Simulation summary

| Formula | Method | Shortest adatom–Ir bond length at the saddle point of the hop with the lowest activation energy [Å] | Height above the topmost atom of the clean surface at the saddle point of the lowest-barrier hop [Å] | net atomic charge from Bader analysis at the saddle of the easiest hop [e] | Hirshfeld spin moment (absolute value) of the diffusing adatom at the top of the lowest hopping barrier [μB] |
|---|---|---|---|---|---|
| isolated Al adatom on Ir(100) | r2SCAN+rVV10 | 2.39 | 1.98 | 1.31 | 0.25 |